Computed values

| compound | case | method | remark | result |
|---|---|---|---|---|
| OH-terminated amorphous SiO2 (4.1 OH nm⁻²) | band of the antisymmetric deformation of CH3 bonded to N (2 modes per cell) at the reacting site after the step O-H* + (O)2Hf(NEtMe)2* → (O)3Hf(NEtMe)* + HNEtMe (earlier: Hf(NEtMe)4 binds at O-H and loses NEtMe as HNEtMe, then the grafted group loses NEtMe as HNEtMe to another O-H), simulation cell of 1.5 nm² | rev-vdW-DF2 | not checked against measurements; one small patch, and a learned potential made the glass; the product may have lower forms | integrated IR absorption intensity per cell, polarised along the surface normal 2.0 km/mol |
| Si(100)-(2×1), with one OH and one H on each dimer, and every OH on the same side of the row | band of the Si-O stretch of O bonded to Hf and Si (mixed with the Hf-O stretch of O bonded to Hf and Si; one mode per cell) at the reacting site before the step O-H* + O-HfCl3* → (O)2HfCl2* + HCl (earlier: HfCl4 binds at O-H and loses Cl as HCl), 1.2 nm² cell | r2SCAN+rVV10 | not checked against measurements | integrated IR absorption intensity per cell, polarised along the surface normal 170 km/mol |
| (0001) surface of β-Si3N4 bearing 6.0 NH2 and 6.0 NH per square nanometer | band of the N-H stretch of weakly hydrogen-bonded NH bonded to Hf and Si (one mode per cell) at the reacting site before the step N-Hf(NH2)(NEtMe)2* + NH3 → N-Hf(NH2)2(NEtMe)* + HNEtMe (earlier: Hf(NEtMe)4 binds at N-H and loses NEtMe as HNEtMe, then NH3 replaces the grafted group's NEtMe with NH2, releasing HNEtMe), simulation cell of 1.5 nm² | DFT (PBEsol) | not checked against measurements; rough, from few k-points | IR band intensity per simulation cell (sum over both field directions parallel to the surface) 72 km/mol |